DFT results

Crystal & Symmetry & Method & Vibrational free energy at 50 K [meV atom⁻¹] & Vibrational free energy at 100 K [meV atom⁻¹] & Vibrational free energy at 200 K [meV atom⁻¹] & Vibrational free energy at 298 K [meV atom⁻¹] & Vibrational free energy at 600 K [meV atom⁻¹] & Vibrational free energy at 1000 K [meV atom⁻¹] \\
\hline
Rb2Zn3S4 & Ibam & r²SCAN & 30 & 25 & 3 & -30 & -172 & -421 \\
Sn₃S₄ & #12 & r2SCAN+rVV10 & 29 & 24 & 1 & -32 & -176 & -427 \\